formula	space group	case	method	remark	result
In8Te4Se3S	P3m1	Br substituting for Te (site 1 of 4), 1 in 12	DFT-LDA	-	computed E_LUMO − E_HOMO 0.000 eV
In6GaAs7	R3m	-	BEEF-vdW	-	computed E_LUMO − E_HOMO 0.000 eV
FeIn2Se4	I-4	Cu_Fe defect, 1/5 substitution	AM05	-	computed E_LUMO − E_HOMO 0.000 eV
MgVO3	Cmcm	-	HSE	-	computed E_LUMO − E_HOMO 4.044 eV; largest single-site spin moment (m_max) 0.784 μ_B
HfTaS2Se2	-	Sb_Hf defect in a sheet, 1/6 substitution	vdW-DF3-opt1	doubtful: a missing or small moment may come from starting with too little spin, or none	computed E_LUMO − E_HOMO 0.000 eV
Ge2Sb4SeTe7	Pm	-	rev-vdW-DF2	-	computed E_LUMO − E_HOMO 0.154 eV
SnMoSe4	-	sheet	DFT-LDA	-	computed E_LUMO − E_HOMO 0.000 eV
ilmenite-type ZnTiO3	R-3	Au substituting for Zn, 1 in 8	HSE	-	computed E_LUMO − E_HOMO 1.893 eV; total spin moment per cell 1 μ_B; largest single-site spin moment (m_max) 0.546 μ_B
H4CoO2Br2	C2/m	I substituting for Br, 1 in 6	HSE	-	computed E_LUMO − E_HOMO 3.736 eV; total spin moment per cell 9 μ_B; largest single-site spin moment (m_max) 2.675 μ_B
Ba2HgAsBi	Cc	neutral H_i defect, 30-atom host supercell	GGA-PBEsol	-	computed E_LUMO − E_HOMO 0.000 eV
Ga4Al4As7Sb	Cm	neutral Ga vacancy (site 2 of 4), 32-atom cell	DFT-LDA	-	computed E_LUMO − E_HOMO 0.000 eV
Ba3HfTi2O9	P-3m1	Ni substituting for Ti, 1 in 4	r2SCAN-L	-	computed E_LUMO − E_HOMO 1.087 eV